Calculated properties

[optB88-vdW//rev-vdW-DF2] reaction HCl* → Cl* + H* on Si-terminated MnP-type RhSi(011) (axes b < a < c) precovered with 8.8 Cl per nm², 1.58 nm² of surface per periodic cell (remark: not checked against measurements): reaction energy at infinite separation of the adsorbed species = -0.53 eV
[rev-vdW-DF2 on r²SCAN+rVV10 geometries] phosphosilicate glass (PSG) with P:Si = 1:8 (Si32P4O74 model), reaction P=O + HCl → P(Cl)-OH of one molecule with one P=O bond, at a 1.45 Å bond chosen as representative, where the P under attack has four O neighbors at 1.45, 1.55, 1.55 and 1.59 Å and the O of the double bond is bonded to 1 P (remark: the same calculation in r2SCAN+rVV10 missed its lab check on reaction energies; the glass is a bond-switching model): reaction energy relative to the gas-phase molecule and the pristine glass (negative = exothermic) = 0.99 eV
[r²SCAN+rVV10//rev-vdW-DF2] the reaction Al(Me-amd)Cl2* → AlCl2* + Me-amd* on Al/Ru-terminated RuAl(110), Me-amd: N,N'-dimethylacetamidinate (remark: this method puts whole depositions too far uphill; the slab's lower magnetic state isn't used): reaction energy at infinite separation of the adsorbed species = 0.25 eV
[optB88-vdW//rev-vdW-DF2] reaction PtO(MeCp)* → PtO* + (MeCp)* on Pt(111) (remark: this method puts whole depositions too far uphill; an adsorbate's ring lies on the surface, and has nearly left its metal): reaction energy at infinite separation of the adsorbed species = -0.22 eV
[RPBE//rev-vdW-DF2] SiFI(ads) → SiI(ads) + F(ads) on CoSi2(110) with mixed Co/Si termination (remark: not checked against measurements): reaction energy at infinite separation of the adsorbed species = -0.26 eV
[optB88-vdW//rev-vdW-DF2] reaction Al(CH3CH(CH2)CH3)(hfac)* → Al(CH3CH(CH2)CH3)* + hfac* on Al/Cu-terminated η2-CuAl(001) (axes b < c < a), hfac: hexafluoroacetylacetonate (remark: this method puts whole depositions too far uphill): reaction energy at infinite separation of the adsorbed species = 1.23 eV
[RPBE//rev-vdW-DF2] CH3OH(a) → CH3(a) + OH(a) on oxygen-precovered iridium (111) at 9.7 O nm⁻², 1.03 nm² of surface per periodic cell (remark: not checked against measurements; the layer rearranges into a higher form than its reference, and a lower one may exist; the search may have missed a lower arrangement of the layer): reaction energy at infinite separation of the adsorbed species = 0.81 eV
[optB88-vdW//rev-vdW-DF2] Al(CH3)Cl2* → AlCl2* + CH3* on the Al/Cu-terminated θ-CuAl2(101) surface (remark: this method puts whole depositions too far uphill): reaction energy at infinite separation of the adsorbed species = 0.23 eV
[RPBE//rev-vdW-DF2] AlH2(CH2CHCH2)* → AlH2* + CH2CHCH2* on Al-terminated NiAl(100) (remark: this method puts whole depositions too far uphill): reaction energy at infinite separation of the adsorbed species = -0.57 eV
[RPBE//rev-vdW-DF2] the reaction Al(CH3CH(CH2)CH3)(N(CH3)2)* → Al(N(CH3)2)* + CH3CH(CH2)CH3* on Al-terminated D023-ZrAl3(110) (remark: this method puts whole depositions too far uphill): reaction energy at infinite separation of the adsorbed species = 0.48 eV
[rev-vdW-DF2] the reaction CHC(CF3)O* → CC(CF3)O* + H* on Rh(100) (remark: not checked against measurements): reaction energy at infinite separation of the adsorbed species = 0.24 eV
[rev-vdW-DF2//r²SCAN+rVV10] otherwise hydrogen-covered diamond (110) surface, reaction PH2* → PH* + H* (decomposition of an adsorbed fragment; the group's H moves to a surface C atom that is bonded to its site) at two bonded surface atoms (C-PH2 and bare C), calculated in a cell of 1.07 square nanometers (remark: not checked against measurements): reaction energy (E_products − E_reactants) = -0.70 eV
[r²SCAN+rVV10//rev-vdW-DF2] the reaction cyclo[C(CH)CCHCHCH]* → cyclo[C(CH)CCCHCH]* + H* on Al-terminated Ni2Al3(10-11) (remark: not checked against measurements): reaction energy at infinite separation of the adsorbed species = 0.04 eV
[optB88-vdW//rev-vdW-DF2] reaction Si3H8* + Cl* -> SiH3SiH2SiH2* + HCl* on silicon-terminated NbSi2(10-12) precovered with 9.1 Cl/nm², 1.53 nm² of surface per periodic cell (remark: not checked against measurements; the surface itself rearranges; an adsorbed state may be short-lived; it may split as it lands; the layer rearranges into a higher form than its reference, and a lower one may exist; the layer rearranges into a lower form than its reference; the layer has a lower arrangement that the search missed; the search may have missed a lower arrangement of the layer; may include a further rebuilding of the surface): reaction energy at infinite separation of the adsorbed species = 0.63 eV
[r²SCAN+rVV10//rev-vdW-DF2] reaction CuCl* + Si(CH3)3* → Cu* + SiCl(CH3)3* on Cu(111) (remark: this method puts whole depositions too far uphill): reaction energy at infinite separation of the adsorbed species = 0.48 eV
[rev-vdW-DF2//r²SCAN+rVV10] GaF3(01-12) at its fivefold site, ligand transfer F* + SiCl(CH3)3 → Cl* + SiF(CH3)3, which hands Cl to a top Ga atom (originally bonded to 5 F), 2.01 nm² cell (remark: not checked against measurements; the ligand ends on another atom): reaction energy from the deepest bound state found to the separated products = 1.31 eV
[RPBE//rev-vdW-DF2] surface step H2O* + O* → 2 OH* on the Ru(10-15) surface at a preadsorbed O coverage of 8.9 nm⁻², 1.35 nm² of surface per periodic cell (remark: not checked against measurements; the layer rearranges into a higher form than its reference, and a lower one may exist; the search may have missed a lower arrangement of the layer): reaction energy at infinite separation of the adsorbed species = -0.20 eV
[HSE06-D3(BJ)//r²SCAN+rVV10] β-Si3N4(0001) with 6.0 NH2 and 6.0 NH per nm², reaction N-InMe2* + N2H4 → N-InMe(NHNH2)* + CH4 (co-reactant's ligand exchange; following N-H* + InMe3 → N-InMe2* + CH4; the grafted In is bonded to one N and two NH2 of the surface), 1.50 nm² cell (remark: not checked against measurements): final-state energy with the by-product desorbed, referenced to the isolated reactants = -0.44 eV, ΔE_rxn (separated reactants → separated products, best site found) = -0.84 eV, ΔE_rxn from separated reactants to products still adsorbed on the surface = -0.66 eV, desorption energy E_des of the gaseous product = 0.22 eV
[HSE06-D3(BJ)//r²SCAN+rVV10] bare amorphous InGaZnO4, reaction WF6 → WF5* + F* (dissociative adsorption), 1.16 nm² cell (remark: not checked against measurements; a surface atom is also pulled from its site; one patch of a glass that a learned potential made): energy of reaction from the separated reactants to the product, minimized over the sites tried = -2.80 eV
[r²SCAN+rVV10] α-cristobalite SiO2(101) surface with 4.9 single silanol groups/nm², reaction O-InMe2* + H → O-InMe* + CH4 (ligand's removal by a hydrogen atom; following O-H* + InMe3 → O-InMe2* + CH4; the grafted In is bonded to one O and one OH of the surface), calculated in a cell of 1.63 square nanometers (remark: not checked against measurements): final-state energy with the by-product desorbed, referenced to the isolated reactants = -1.88 eV, ΔE_rxn from separated reactants to products still adsorbed on the surface = -2.05 eV, desorption energy E_des of the gaseous product = 0.17 eV
[optB88-vdW//rev-vdW-DF2] the reaction cyclo[C(CH3)(SiCl)CHCHCHCH]* → cyclo[C(CH3)(Si)CHCHCHCH]* + Cl* on Si-terminated HfSi(210) (axes b < c < a) (remark: not checked against measurements): reaction energy at infinite separation of the adsorbed species = 0.10 eV
[r²SCAN+rVV10] fluorinated α-Al2O3(0001), with 5.1 terminal F and 5.1 bridging F per nm², etch step *AlF + *O + HF(g) → *AlF-F + *O-H (HF splitting its H-F bond), at a site with one Al that starts bonded to O at 1.78, O at 1.80, O at 1.88, O at 1.92, O at 1.97 and F at 1.89 Å, 1.37 nm² cell (remark: not checked against measurements; an adsorbed atom ends beneath the surface; other bonds change too): relative energy of the product at the best site found (separated reactants as zero) = 0.54 eV
[HSE06-D3(BJ)//r²SCAN+rVV10] hydroxylated m-ZrO2(-111) surface bearing 2.3 terminal and 2.3 bridging OH plus 2.3 H2O per nm², reaction O-H* + InMe3 → O-InMe2* + CH4 (first ligand exchange), cell cross-section 1.33 nm² parallel to the surface (remark: not checked against measurements): energy change on going from the separated reactants to the separated products = -2.23 eV, reaction energy to the adsorbed product state, referenced to the separated reactants, before desorption = -2.47 eV, E_des of the gaseous product = 0.23 eV
[r²SCAN+rVV10] Ge(110), with one H on each top Ge atom, etch step (*Ge)(*GeH)2GeI + HI(g) → (*GeH)2GeI2 + *GeH (HI breaking the Ge-Ge back bond), 1.36 nm² cell (remark: not checked against measurements; other bonds change too): energy of reaction (infinitely separated reactants to product) = -0.23 eV